At the TM level, a Be_{Pd} center (site 2 of 2) in D022 Pd₃In (1-in-24 replacement) shows a density of states within about 0.4 eV of the Fermi energy of 0.443 states/eV per atom.
According to DFT-LDA, a Mn_{Ir} center in Mg₄IrPtSn₂ [P6̄m2, No. 187] (1-in-4 replacement) has a density of states within about 0.4 eV of the Fermi energy of 0.331 states/eV per atom, a spin polarization P close to the Fermi level of -28.81 % and a maximum spin magnetic moment on a single atom of 2.434 μ_B.
At the mBEEF level, a 2D sheet of PdZrWSe₆ shows a density of states within about 0.4 eV of the Fermi energy of 0.243 states/eV per atom.
According to DFT (PBEsol), a Mn_{Ni} center in η-Ti₄Ni₂O (1-in-8 replacement) has a density of states within about 0.4 eV of the Fermi energy of 1.024 states/eV per atom, a spin polarization P close to the Fermi level of 2.07 %, a net spin magnetic moment per cell of 1.698 μ_B and a maximum spin magnetic moment on a single atom of 0.356 μ_B.
According to HSE06 hybrid DFT, a neutral Al_{Co} center in TiCoAl₄ [Amm2, No. 38] (36 atoms per supercell) has a density of states within about 0.4 eV of the Fermi energy of 0.368 states/eV per atom.
According to TM, W substituting for Ti (site 2 of 2) in Ti4SnC2P [P-6m2] (1 in 16) has a density of states within about 0.4 eV of the Fermi energy of 0.379 states/eV per atom.
According to AM05, D019 MoCo₃ has a density of states within about 0.4 eV of the Fermi energy of 0.929 states/eV per atom, a spin polarization P close to the Fermi level of -2.57 % and a maximum spin magnetic moment on a single atom of 0.278 μ_B.
At the r²SCAN+D3(BJ) level, a Cl_{S} center (next to 2 Sn and 1 Ti) in ordered Zr₀.₅Ti₀.₅SnS₄ [P2/m, No. 10] (1-in-16 replacement) shows a density of states within about 0.4 eV of the Fermi energy of 0.154 states/eV per atom.
According to r²SCAN+SOC, a Se_{Sb} center in Ga₄NP₂Sb [Pmm2, No. 25] (1-in-4 replacement) has a density of states within about 0.4 eV of the Fermi energy of 0.120 states/eV per atom.
At the r²SCAN+SOC level, Pd₅Sn [Cmme, No. 67] shows a density of states within about 0.4 eV of the Fermi energy of 0.727 states/eV per atom.
At the vdW-DF2 level, Sc₃Rh₄Cu [R3̄m, No. 166] shows a density of states within about 0.4 eV of the Fermi energy of 0.404 states/eV per atom.
At the DFT (PBEsol) level, a neutral Bi_{Te} center (site 1 of 3) in Sn₄BiTe₅ [R3̄m, No. 166] (30 atoms per supercell) (remark: doubtful: it relaxed to a cell whose proportions differ from the given one's by over 8%) shows a density of states within about 0.4 eV of the Fermi energy of 0.378 states/eV per atom.
According to r²SCAN+D3(BJ)+SOC, an As_{Ir} center (site 1 of 2) in TaIr [Pmma, No. 51] (1-in-12 replacement) has a density of states within about 0.4 eV of the Fermi energy of 0.701 states/eV per atom.
At the optPBE-vdW level, Ti7VSi8 [Pmmm] shows a density of states within about 0.4 eV of the Fermi energy of 0.640 states/eV per atom.
At the r²SCAN+SOC level, a Sn_{Ti} center (site 2 of 2) in D024 TiPd₃ (1-in-12 replacement) shows a density of states within about 0.4 eV of the Fermi energy of 0.385 states/eV per atom.
At the DFT (PBEsol) level, a neutral Au_{Hf} center in Hf₂Au₈Zn [C2/m, No. 12] (33 atoms per supercell) shows a density of states within about 0.4 eV of the Fermi energy of 0.311 states/eV per atom.
At the DFT (PBEsol) level, Ta8Ge5 [R-3m] shows a density of states within about 0.4 eV of the Fermi energy of 0.590 states/eV per atom.
At the DFT (PBEsol) level, a neutral Pd vacancy (8-fold site) in PtPd3In4 [R-3m] (32-atom cell) shows a density of states within about 0.4 eV of the Fermi energy of 0.384 states/eV per atom.
At the DFT-LDA level, ordered Sn₀.₅Ge₀.₂₅Si₀.₂₅ [C2/m, No. 12] shows a density of states within about 0.4 eV of the Fermi energy of 0.158 states/eV per atom.
According to N12, a neutral V_{Ni} center in YNi₂In [P6₃/mmc, No. 194] (32 atoms per supercell) has a density of states within about 0.4 eV of the Fermi energy of 0.685 states/eV per atom.
According to r2SCAN meta-GGA, Nb substituting for Mo (site 1 of 3) in TiMo3Al12 [Cm] (1 in 6) (remark: doubtful: the average over energy may be far from the value at the Fermi level itself, and can even change the other way) has a density of states within about 0.4 eV of the Fermi energy of 0.361 states/eV per atom.
At the MS-PBEl level, a neutral Se vacancy (next to 2 Mo and 1 V) in WMo2VSe8 [Pmm2] (24-atom cell) shows a density of states within about 0.4 eV of the Fermi energy of 0.271 states/eV per atom, a spin polarization P close to the Fermi level of -13.54 %, a net spin magnetic moment per cell of 1.765 μ_B and a maximum spin magnetic moment on a single atom of 1.327 μ_B.
At the BEEF-vdW level, ordered Sc₄SnSe₁.₅S₁.₅ [C2/m, No. 12] shows a density of states within about 0.4 eV of the Fermi energy of 0.490 states/eV per atom.
According to HISS, a neutral Mg_{Zn} center in SrMg₈Zn₄ [C2/m, No. 12] (26 atoms per supercell) (remark: doubtful) has a density of states within about 0.4 eV of the Fermi energy of 0.317 states/eV per atom.
According to MS1, SrHfIr₂Al [I4̄m2, No. 119] has a density of states within about 0.4 eV of the Fermi energy of 0.503 states/eV per atom.
At the optB88-vdW level, HfAg₅ [P4/mmm, No. 123] shows a density of states within about 0.4 eV of the Fermi energy of 0.496 states/eV per atom.
At the r²SCAN+SOC level, a Zr_{Ta} center in TaNb₂Mo₃ [Cmm2, No. 35] (1-in-4 replacement) shows a density of states within about 0.4 eV of the Fermi energy of 0.753 states/eV per atom.
According to BEEF-vdW, a neutral Fe_{Pt} center (site 1 of 2) in FePt₃ [I4/mmm, No. 139] (32 atoms per supercell) has a density of states within about 0.4 eV of the Fermi energy of 0.977 states/eV per atom, a spin polarization P close to the Fermi level of -24.21 %, a net spin magnetic moment per cell of 34.97 μ_B and a maximum spin magnetic moment on a single atom of 3.190 μ_B.
At the HSE03 level, Sc substituting for Ca (12-fold site) in Ca3Pd9B2Ge [P-3] (1 in 9) shows a density of states within about 0.4 eV of the Fermi energy of 0.293 states/eV per atom.
According to DFT (PBEsol), a neutral V_{Pd} center (site 2 of 2) in Pd₃Au₁₂In [P4/mmm, No. 123] (32 atoms per supercell) has a density of states within about 0.4 eV of the Fermi energy of 0.317 states/eV per atom.
At the vdW-DF3-opt1 level, vanadium [Im3̄m, No. 229] shows a density of states within about 0.4 eV of the Fermi energy of 1.671 states/eV per atom.
According to DFT (PBEsol), Mn substituting for Nb in NbCo2 [Fd-3m] (1 in 8) has a density of states within about 0.4 eV of the Fermi energy of 1.464 states/eV per atom, a spin polarization P close to the Fermi level of -10.80 %, a net spin magnetic moment per cell of 8.763 μ_B and a maximum spin magnetic moment on a single atom of 3.096 μ_B.